Q: What does r²SCAN with semicore states give for an O atom (bonded to 3 In and 1 Ga at 2.08 to 2.26 Å) in a-In-Ga-O (cation ratio In:Ga = 1:1) (defect-free, quenched sample 6) (remark: such values missed their lab check; a learned potential made the glass)?
A: The ¹⁷O quadrupole coupling C_Q (eQV_zz/h) is -2.45 MHz.

Q: What does r²SCAN give for an O atom (bonded to 2 Ga and 2 Zn; to 1 Ga and 2 Zn without the defect; 3.81 Å from the defect) at interstitial H (charge -1; as a hydroxyl; nearest metals Zn at 2.2 Å, Zn at 2.4 Å, Ga at 2.5 Å, Ga at 3.0 Å and Ga at 3.0 Å) in amorphous Ga-Zn oxide (Ga:Zn = 1:1) (remark: such values missed their lab check; a learned potential made the glass; metals trap two of the electrons; includes a lasting rearrangement of the glass)?
A: The ¹⁷O quadrupole coupling C_Q (eQV_zz/h) is -1.97 MHz and the EFG tensor asymmetry is 0.38.

Task: estimate the r²SCAN result for an O atom (bonded to 1 In and 3 Zn; to 2 In and 2 Zn without the defect; 3.30 Å from the defect) at an O vacancy with one H 2.5 Å away (charge -1; as H on metal; the missing O was bonded to 2 In, 1 Ga and 1 Zn; the metals nearest to the vacant site are In at 1.8 Å, In at 1.9 Å, In at 2.7 Å, In at 3.3 Å and Ga at 3.6 Å) in amorphous In-Ga-Zn oxide (In:Ga:Zn = 5:1:3) (remark: such values missed their lab check; a learned potential made the glass; it may ionize in a larger cell; metals trap two of the electrons, and in HSE06 such forms are almost never as stable as charge +1).
Answer: ¹⁷O quadrupole coupling C_Q (eQV_zz/h) -2.17 MHz and EFG tensor asymmetry 0.25

Q: What does HSE06 on r²SCAN geometries give for an O atom (bonded to 2 In and 3 Zn; to 1 In and 3 Zn without the defect; 3.62 Å from the defect) at an O vacancy holding two H (charge +2; as one H on metal and a hydroxyl; the missing O was bonded to 2 In and 2 Zn; nearest metals Zn at 1.9 Å, In at 2.4 Å, Zn at 2.7 Å, In at 2.7 Å and Zn at 3.1 Å) in a-In-Zn-O (cation ratio In:Zn = 1:2) (remark: such values missed their lab check; a learned potential made the glass)?
A: The ¹⁷O quadrupole coupling C_Q (eQV_zz/h) is 3.64 MHz.